Simulation summary

scandium aluminate in P2₁/m, no. 11, (010) surface plane, 9.7 Å thick layer by HSE → EA 1.40 eV
copper indium sulfide in Pnma, no. 62, (100) surface plane, 19.2 Å thick layer by GGA-PBEsol → EA 5.12 eV; vs experiment: CuInS2 (chalcopyrite, I-42d): electron affinity 4.04 eV
ordered In₀.₂Al₀.₈As₀.₆Sb₀.₄ in Cm, no. 8, (010) surface plane, 4.2 Å thick layer by MS-B86bl → EA 3.49 eV
CaMgF₄ in C2/c, no. 15, (110) surface plane, 9.6 Å thick layer by GAM → EA 1.08 eV
GdCuO₂, (112̄0) thin film, thickness ≈ 7 Å, indices referred to the ordered cell, Ga substituted for the outermost Gd by r²SCAN → EA 3.47 eV
LaPbO₂Cl in P2₁/m, no. 11, (001) surface plane, 15.8 Å thick layer by HSE → EA 1.72 eV
LaCrS₃ in Pnma, no. 62, (001) surface plane, 13.0 Å thick layer by r²SCAN+rVV10 → EA 4.15 eV
Ca2SnTe3 in Immm, (010) surface, 9.5 Å film by LDA → EA 3.79 eV